{"compound": "an isolated pair of neutral Mg and Hf atoms", "system": "lowest electronic state found, relative to the separate atoms", "method": "scalar-relativistic LDA", "remark": "not checked against measurements", "interaction energy at a separation of 0.6 Å [eV]": 676.8, "interaction energy at a separation of 0.7 Å [eV]": 389.6, "interaction energy at a separation of 0.8 Å [eV]": 239.9}
{"compound": "neutral V atom interacting with a neutral Ba atom in vacuum", "system": "pair energy minus the sum of the isolated-atom energies, lowest state found", "method": "scalar-relativistic Hartree-Fock", "remark": "not checked against measurements", "interaction energy at a separation of 1.3 Å [eV]": 55.63, "interaction energy at a separation of 1.4 Å [eV]": 38.41, "interaction energy at a separation of 1.5 Å [eV]": 26.95, "interaction energy at a separation of 1.6 Å [eV]": 19.13, "interaction energy at a separation of 1.8 Å [eV]": 9.802, "interaction energy at a separation of 2 Å [eV]": 5.378}
{"compound": "neutral Al atom interacting with a neutral Sb atom in vacuum", "system": "pair energy minus the sum of the isolated-atom energies, lowest state found", "method": "scalar-relativistic PBE0", "remark": "not checked against measurements", "interaction energy at a separation of 2 Å [eV]": 0.285, "interaction energy at a separation of 2.2 Å [eV]": -1.205, "interaction energy at a separation of 2.4 Å [eV]": -1.762}
{"compound": "neutral N atom interacting with a neutral As atom in vacuum", "system": "pair energy minus the sum of the isolated-atom energies, lowest state found", "method": "scalar-relativistic PBE0", "remark": "not checked against measurements", "interaction energy at a separation of 0.4 Å [eV]": 920.3, "interaction energy at a separation of 0.45 Å [eV]": 654.7, "interaction energy at a separation of 0.5 Å [eV]": 477.0, "interaction energy at a separation of 0.6 Å [eV]": 269.2, "interaction energy at a separation of 0.7 Å [eV]": 162.2, "interaction energy at a separation of 0.8 Å [eV]": 99.42}
{"compound": "neutral Pd atom interacting with a neutral Ag atom in vacuum", "system": "pair energy minus the sum of the isolated-atom energies, lowest state found", "method": "scalar-relativistic CCSD(T)", "remark": "not checked against measurements; less sure, as one determinant describes the pair poorly", "interaction energy at a separation of 1.4 Å [eV]": 40.85, "interaction energy at a separation of 2.2 Å [eV]": -0.214, "interaction energy at a separation of 2.4 Å [eV]": -0.822}
{"compound": "neutral F atom interacting with a neutral Xe atom in vacuum", "system": "pair energy minus the sum of the isolated-atom energies, lowest state found", "method": "scalar-relativistic MP2", "remark": "not checked against measurements", "interaction energy at a separation of 0.5 Å [eV]": 953.1, "interaction energy at a separation of 0.6 Å [eV]": 548.0, "interaction energy at a separation of 0.7 Å [eV]": 336.8, "interaction energy at a separation of 0.8 Å [eV]": 212.3, "interaction energy at a separation of 0.9 Å [eV]": 131.4, "interaction energy at a separation of 1 Å [eV]": 80.06}
{"compound": "neutral P atom interacting with a neutral Mn atom in vacuum", "system": "pair energy minus the sum of the isolated-atom energies, lowest state found", "method": "scalar-relativistic MP2", "remark": "not checked against measurements", "interaction energy at a separation of 1.1 Å [eV]": 34.62, "interaction energy at a separation of 1.2 Å [eV]": 24.24, "interaction energy at a separation of 1.3 Å [eV]": 15.26, "interaction energy at a separation of 1.4 Å [eV]": 8.996, "interaction energy at a separation of 1.5 Å [eV]": 5.962, "interaction energy at a separation of 1.6 Å [eV]": 3.269}
{"compound": "neutral Y atom interacting with a neutral Nb atom in vacuum", "system": "pair energy minus the sum of the isolated-atom energies, lowest state found", "method": "scalar-relativistic ωB97M-V", "remark": "not checked against measurements", "interaction energy at a separation of 1.4 Å [eV]": 31.13, "interaction energy at a separation of 1.5 Å [eV]": 18.58, "interaction energy at a separation of 1.6 Å [eV]": 10.46, "interaction energy at a separation of 1.8 Å [eV]": 2.241, "interaction energy at a separation of 2 Å [eV]": -0.412, "interaction energy at a separation of 2.2 Å [eV]": -1.291}
{"compound": "an isolated pair of neutral Na and Ar atoms", "system": "lowest electronic state found, relative to the separate atoms", "method": "scalar-relativistic LDA", "remark": "not checked against measurements", "interaction energy at a separation of 0.9 Å [eV]": 78.19, "interaction energy at a separation of 1 Å [eV]": 55.52, "interaction energy at a separation of 1.1 Å [eV]": 40.30, "interaction energy at a separation of 1.2 Å [eV]": 29.00, "interaction energy at a separation of 1.3 Å [eV]": 20.41, "interaction energy at a separation of 1.4 Å [eV]": 14.08}
{"compound": "an isolated pair of neutral Be and Cu atoms", "system": "lowest electronic state found, relative to the separate atoms", "method": "scalar-relativistic PBE0", "remark": "not checked against measurements", "interaction energy at a separation of 0.35 Å [eV]": 655.2, "interaction energy at a separation of 0.4 Å [eV]": 468.4, "interaction energy at a separation of 0.45 Å [eV]": 344.7, "interaction energy at a separation of 0.5 Å [eV]": 257.2, "interaction energy at a separation of 0.6 Å [eV]": 144.7, "interaction energy at a separation of 0.7 Å [eV]": 82.28}
{"compound": "neutral Ne atom interacting with a neutral Cs atom in vacuum", "system": "pair energy minus the sum of the isolated-atom energies, lowest state found", "method": "scalar-relativistic CCSD(T)", "remark": "not checked against measurements", "interaction energy at a separation of 3.25 Å [eV]": 0.064}
{"compound": "neutral Cl atom interacting with a neutral Ta atom in vacuum", "system": "pair energy minus the sum of the isolated-atom energies, lowest state found", "method": "scalar-relativistic LDA", "remark": "not checked against measurements", "interaction energy at a separation of 0.3 Å [eV]": 7232.6, "interaction energy at a separation of 0.35 Å [eV]": 4827.3, "interaction energy at a separation of 0.4 Å [eV]": 3337.8, "interaction energy at a separation of 0.45 Å [eV]": 2348.1, "interaction energy at a separation of 0.5 Å [eV]": 1678.6, "interaction energy at a separation of 0.6 Å [eV]": 914.8}
{"compound": "neutral As atom interacting with a neutral Pt atom in vacuum", "system": "pair energy minus the sum of the isolated-atom energies, lowest state found", "method": "scalar-relativistic ωB97M-V", "remark": "not checked against measurements", "interaction energy at a separation of 0.8 Å [eV]": 532.4, "interaction energy at a separation of 0.9 Å [eV]": 327.6, "interaction energy at a separation of 1 Å [eV]": 204.5}
{"compound": "neutral Mg atom interacting with a neutral Zn atom in vacuum", "system": "pair energy minus the sum of the isolated-atom energies, lowest state found", "method": "scalar-relativistic CCSD(T)", "remark": "not checked against measurements", "interaction energy at a separation of 0.2 Å [eV]": 6885.4, "interaction energy at a separation of 0.25 Å [eV]": 4389.7, "interaction energy at a separation of 0.3 Å [eV]": 2870.4, "interaction energy at a separation of 0.35 Å [eV]": 1942.2, "interaction energy at a separation of 0.4 Å [eV]": 1357.9, "interaction energy at a separation of 0.45 Å [eV]": 974.9}
{"compound": "neutral Br atom interacting with a neutral Tl atom in vacuum", "system": "pair energy minus the sum of the isolated-atom energies, lowest state found", "method": "scalar-relativistic CCSD(T)", "remark": "not checked against measurements", "interaction energy at a separation of 0.5 Å [eV]": 3370.5, "interaction energy at a separation of 0.6 Å [eV]": 1809.8, "interaction energy at a separation of 0.7 Å [eV]": 1054.4, "interaction energy at a separation of 0.8 Å [eV]": 641.1, "interaction energy at a separation of 0.9 Å [eV]": 395.0, "interaction energy at a separation of 1 Å [eV]": 246.4}
{"compound": "neutral He atom interacting with a neutral Tc atom in vacuum", "system": "pair energy minus the sum of the isolated-atom energies, lowest state found", "method": "scalar-relativistic MP2", "remark": "not checked against measurements", "interaction energy at a separation of 0.07 Å [eV]": 10160.8, "interaction energy at a separation of 0.1 Å [eV]": 5924.7, "interaction energy at a separation of 0.125 Å [eV]": 4095.9, "interaction energy at a separation of 0.15 Å [eV]": 2966.7, "interaction energy at a separation of 0.2 Å [eV]": 1732.5, "interaction energy at a separation of 0.25 Å [eV]": 1125.2}
{"compound": "neutral N atom interacting with a neutral Au atom in vacuum", "system": "pair energy minus the sum of the isolated-atom energies, lowest state found", "method": "scalar-relativistic Hartree-Fock", "remark": "not checked against measurements", "interaction energy at a separation of 1.8 Å [eV]": 0.874}
{"compound": "an isolated pair of neutral Co and Rh atoms", "system": "lowest electronic state found, relative to the separate atoms", "method": "scalar-relativistic LDA", "remark": "not checked against measurements", "interaction energy at a separation of 0.7 Å [eV]": 542.4, "interaction energy at a separation of 0.8 Å [eV]": 306.0, "interaction energy at a separation of 0.9 Å [eV]": 178.8, "interaction energy at a separation of 1 Å [eV]": 105.8, "interaction energy at a separation of 1.1 Å [eV]": 62.11, "interaction energy at a separation of 1.2 Å [eV]": 35.48}
{"compound": "neutral Al atom interacting with a neutral Se atom in vacuum", "system": "pair energy minus the sum of the isolated-atom energies, lowest state found", "method": "scalar-relativistic ωB97M-V", "remark": "not checked against measurements; the basis may hold a barely bound electron too tightly", "interaction energy at a separation of 0.6 Å [eV]": 521.0}
{"compound": "neutral He atom interacting with a neutral Re atom in vacuum", "system": "pair energy minus the sum of the isolated-atom energies, lowest state found", "method": "scalar-relativistic LDA", "remark": "not checked against measurements; lacks spin-orbit coupling, which matters here", "interaction energy at a separation of 0.6 Å [eV]": 141.3, "interaction energy at a separation of 0.7 Å [eV]": 82.67, "interaction energy at a separation of 0.8 Å [eV]": 49.91, "interaction energy at a separation of 0.9 Å [eV]": 30.59, "interaction energy at a separation of 1 Å [eV]": 18.87, "interaction energy at a separation of 1.1 Å [eV]": 11.73}
{"compound": "neutral Co atom interacting with a neutral Pb atom in vacuum", "system": "pair energy minus the sum of the isolated-atom energies, lowest state found", "method": "scalar-relativistic CCSD(T)", "remark": "not checked against measurements; lacks spin-orbit coupling, which matters here; less sure, as one determinant describes the pair poorly", "interaction energy at a separation of 1.3 Å [eV]": 51.58, "interaction energy at a separation of 1.8 Å [eV]": 4.278, "interaction energy at a separation of 2 Å [eV]": 0.463, "interaction energy at a separation of 2.2 Å [eV]": -0.963}
{"compound": "neutral Sc atom interacting with a neutral Bi atom in vacuum", "system": "pair energy minus the sum of the isolated-atom energies, lowest state found", "method": "scalar-relativistic ωB97M-V", "remark": "not checked against measurements; lacks spin-orbit coupling, which matters here", "interaction energy at a separation of 1.8 Å [eV]": 8.677, "interaction energy at a separation of 2 Å [eV]": 2.818, "interaction energy at a separation of 2.2 Å [eV]": 0.105, "interaction energy at a separation of 2.4 Å [eV]": -0.861}
{"compound": "neutral Ni atom interacting with a neutral Nb atom in vacuum", "system": "pair energy minus the sum of the isolated-atom energies, lowest state found", "method": "scalar-relativistic PBE0", "remark": "not checked against measurements", "interaction energy at a separation of 2 Å [eV]": -1.489}
{"compound": "neutral Br atom interacting with a neutral Tc atom in vacuum", "system": "pair energy minus the sum of the isolated-atom energies, lowest state found", "method": "scalar-relativistic LDA", "remark": "not checked against measurements", "interaction energy at a separation of 2.2 Å [eV]": -4.131}
{"compound": "neutral Re atom interacting with a neutral Hg atom in vacuum", "system": "pair energy minus the sum of the isolated-atom energies, lowest state found", "method": "scalar-relativistic r²SCAN", "remark": "not checked against measurements; lacks spin-orbit coupling, which matters here", "interaction energy at a separation of 1.2 Å [eV]": 135.6, "interaction energy at a separation of 1.3 Å [eV]": 88.97, "interaction energy at a separation of 1.4 Å [eV]": 59.33, "interaction energy at a separation of 1.5 Å [eV]": 39.89, "interaction energy at a separation of 1.6 Å [eV]": 26.86, "interaction energy at a separation of 1.8 Å [eV]": 12.14}
{"compound": "an isolated pair of neutral S and Te atoms", "system": "lowest electronic state found, relative to the separate atoms", "method": "scalar-relativistic LDA", "remark": "not checked against measurements", "interaction energy at a separation of 0.7 Å [eV]": 535.7, "interaction energy at a separation of 0.8 Å [eV]": 329.1, "interaction energy at a separation of 0.9 Å [eV]": 211.1, "interaction energy at a separation of 1 Å [eV]": 139.9, "interaction energy at a separation of 1.1 Å [eV]": 93.99, "interaction energy at a separation of 1.2 Å [eV]": 62.67}
{"compound": "neutral Li atom interacting with a neutral Cl atom in vacuum", "system": "pair energy minus the sum of the isolated-atom energies, lowest state found", "method": "scalar-relativistic CCSD(T)", "remark": "not checked against measurements", "interaction energy at a separation of 0.125 Å [eV]": 2810.1, "interaction energy at a separation of 0.15 Å [eV]": 2085.0, "interaction energy at a separation of 0.2 Å [eV]": 1279.3, "interaction energy at a separation of 0.25 Å [eV]": 857.4, "interaction energy at a separation of 0.3 Å [eV]": 598.4, "interaction energy at a separation of 0.35 Å [eV]": 425.4}
{"compound": "an isolated pair of neutral B and Au atoms", "system": "lowest electronic state found, relative to the separate atoms", "method": "scalar-relativistic ωB97M-V", "remark": "not checked against measurements", "interaction energy at a separation of 0.2 Å [eV]": 6268.1, "interaction energy at a separation of 0.25 Å [eV]": 3861.3, "interaction energy at a separation of 0.3 Å [eV]": 2538.3, "interaction energy at a separation of 0.35 Å [eV]": 1723.4, "interaction energy at a separation of 0.4 Å [eV]": 1201.3, "interaction energy at a separation of 0.45 Å [eV]": 860.9}
{"compound": "neutral Cu atom interacting with a neutral Os atom in vacuum", "system": "pair energy minus the sum of the isolated-atom energies, lowest state found", "method": "scalar-relativistic MP2", "remark": "not checked against measurements; lacks spin-orbit coupling, which matters here", "interaction energy at a separation of 1 Å [eV]": 153.0, "interaction energy at a separation of 1.1 Å [eV]": 93.39, "interaction energy at a separation of 1.2 Å [eV]": 57.24, "interaction energy at a separation of 1.3 Å [eV]": 35.10, "interaction energy at a separation of 1.4 Å [eV]": 21.68, "interaction energy at a separation of 1.5 Å [eV]": 13.67}
{"compound": "an isolated pair of neutral Kr and Ru atoms", "system": "lowest electronic state found, relative to the separate atoms", "method": "scalar-relativistic r²SCAN", "remark": "not checked against measurements", "interaction energy at a separation of 0.8 Å [eV]": 477.9, "interaction energy at a separation of 0.9 Å [eV]": 301.3, "interaction energy at a separation of 1 Å [eV]": 190.0, "interaction energy at a separation of 1.1 Å [eV]": 120.6, "interaction energy at a separation of 1.2 Å [eV]": 77.26, "interaction energy at a separation of 1.3 Å [eV]": 50.24}
{"compound": "neutral Ge atom interacting with a neutral In atom in vacuum", "system": "pair energy minus the sum of the isolated-atom energies, lowest state found", "method": "scalar-relativistic ωB97M-V", "remark": "not checked against measurements", "interaction energy at a separation of 0.3 Å [eV]": 9584.1, "interaction energy at a separation of 0.35 Å [eV]": 6433.9, "interaction energy at a separation of 0.4 Å [eV]": 4534.1, "interaction energy at a separation of 0.5 Å [eV]": 2296.4, "interaction energy at a separation of 0.6 Å [eV]": 1252.4, "interaction energy at a separation of 0.7 Å [eV]": 743.4}
{"compound": "neutral Mo atom interacting with a neutral Au atom in vacuum", "system": "pair energy minus the sum of the isolated-atom energies, lowest state found", "method": "scalar-relativistic LDA", "remark": "not checked against measurements", "interaction energy at a separation of 0.8 Å [eV]": 697.7, "interaction energy at a separation of 0.9 Å [eV]": 417.2, "interaction energy at a separation of 1 Å [eV]": 254.7, "interaction energy at a separation of 1.1 Å [eV]": 158.1, "interaction energy at a separation of 1.2 Å [eV]": 99.24, "interaction energy at a separation of 1.3 Å [eV]": 62.62}